Simulation summary

Al₈Mn₄Zr [I4/mmm, no. 139] was studied in MACE-MPA-0 (machine-learned potential), where its formation enthalpy equals -0.38 eV/atom. S₄SnTi [Pc, no. 7] was studied in PBEsol, where its mean bond length between the Ti site and its 7 nearest neighbours equals 2.491 Å. Within HSE06@PBE, SiGe3O8 [Immm] (-2% biaxial strain in the (001) plane) is found to have a computed minimum direct band gap of 4.313 eV. FHfInN₂ [P6̄m2, no. 187] was studied in LDA (remark: doubtful: it includes the strain energy of another functional's geometry), where its formation enthalpy equals -1.09 eV/atom. InO₃Sc [P3m1, no. 156] was studied in r2SCAN (remark: doubtful), where its directional harmonic mean hole mass ⟨1/mh*⟩⁻¹ equals 1.316 m_0. Within PBEsol, Ba2ScTaO6 [Pmm2] (-2% biaxial strain in the (010) plane) (remark: doubtful) is found to have an electron effective mass of 0.41 m_0. MoS₂Se₂W [P6̄m2, no. 187] was studied in PET-OMAD-S+D3(BJ) (machine-learned potential), where its elastic stiffness c44 equals 28.65 GPa and its Poisson's ratio from the Hill-averaged bulk and shear moduli equals 0.234. Within LDA, F₈GePb [C2/m, no. 12] is found to have a computed minimum direct band gap of 2.456 eV. HfS₄Ti [P3̄m1, no. 164] (-2% equibiaxial strain in (0001)) was studied in PBE+D3(BJ), where its strain-induced change in total energy equals 9.704 meV/atom and its mean biaxial stress (tension positive) equals -3.713 GPa. Within r2SCAN+D4, La2O3 [P-3m1] (-2.4% biaxial strain in the (10-10) plane) is found to have a strain-induced change in total energy of 7.868 meV/atom and a mean biaxial stress (tension positive) of -3.316 GPa. AsIn₄Sb₃ [P4̄3m, no. 215] was studied in PBEsol, where its cell length a equals 6.415 Å, its mass density equals 5.657 g/cm^3 and its average nearest-neighbor distance ⟨dNN⟩ equals 2.731 Å. Within PBEsol, Al2Se3 [R3] (+0.75% biaxial strain in the (0001) plane) is found to have a computed minimum direct band gap of 1.082 eV. In the lab, unstrained Al2Se3 (wurtzite, P63mc) shows a band gap of 3.1 eV (298 K).